Computed values

Calculations on the (010) surface of orthorhombic intermetallic Mn2Co3Al in Cmmm, No. 65 (film thickness 17.8 Å) with HSE06 yield a computed band gap of 0.00 eV. With HSE06, we obtain for Mn substituting for Mo in cubic ordered TaW0.5Mo0.5 in Fm-3m, No. 225 (1 out of 8) a substitution energy of 1.74 eV. Calculations on orthorhombic intermetallic La5CoAu2 in Pbam, No. 55 with HISS yield a computed band gap of 0.00 eV. With r2SCAN, we obtain for a (100) film of FePt8 (about 8 Å thick ({110} on the underlying cubic axes)) (remark: doubtful) a work function of 5.18 eV. With r2SCAN, we obtain for the (10-10) surface of trigonal intermetallic V2Mo3Cr4 in P-3m1, No. 164 (film thickness 7.3 Å) a density of states within about 0.2 eV of the Fermi level of 0.909 states/eV per atom. Calculations on orthorhombic scandium digermanide (ScGe2) in Cmcm, No. 63 with r2SCAN (remark: doubtful) yield a density of states within about 0.4 eV of the Fermi level of 0.371 states/eV per atom. Calculations on the (110) surface of NiCu3 in P4/mmm (3.5 Å film) with mBEEF yield a spin polarisation near the Fermi level of -43.93 % and a largest spin moment on one atom of 0.795 μB. With MACE-MPA-0 (machine-learned potential), we obtain for tetragonal tungsten ruthenium silicide WRu2Si in P4/mmm, No. 123 an elastic constant C44 of 128.0 GPa, a Poisson's ratio (Hill average) of 0.303, a longitudinal speed of sound in a polycrystal of 6.156 km/s, a transverse speed of sound in a polycrystal of 3.270 km/s and an elastic Debye temperature of 454.8 K. With GW (G₀W₀@r²SCAN), we obtain for tetragonal Zn2GeSiN4 in I-42m, No. 121 a computed widest gap near the Fermi level of 3.341 eV and a computed gap between filled and empty levels of 3.341 eV. With PBEsol, we obtain for Ti5V3N2 in I4/mmm a formation energy of -0.73 eV per atom. Calculations on a (110) thin film of intermetallic WIr (approx. thickness: 8 Å, orientation: {100} (parent cubic basis), substitution: Co for outermost Ir) with HSE12 yield a computed band gap of 0.00 eV. Calculations on monoclinic manganese beryllium telluride Mn5BeTe6 in Cm, No. 8 with r2SCAN (remark: not the ground state) yield a magnetic moment of 2.08 μB per atom. With HSE06, we obtain for orthorhombic lanthanum disulfide (LaS2) in Pnma, No. 62 a computed widest gap near the Fermi level of 1.287 eV and a computed gap between filled and empty levels of 1.287 eV. Calculations on Ru substituting for Pt (site 3 of 3) in tetragonal platinum(II) sulfide (PtS) in P42/m, No. 84 (dopant: Ru, 6.25%) with r2SCAN yield a lattice constant a of 6.425 Å, a lattice constant c of 6.654 Å, a mean distance from the doped site to its 4 nearest neighbours of 2.360 Å and a change in volume per atom of -0.218 %. Calculations on the (010) surface of triclinic CdPb2S2Se in P1, No. 1 (film thickness 4.2 Å) with r²SCAN+rVV10 yield an ionization energy of 5.35 eV. With r2SCAN, we obtain for a neutral Al vacancy in RhCoZnAl in F-43m (32-atom cell, from the pure elements) a formation energy of 3.32 eV.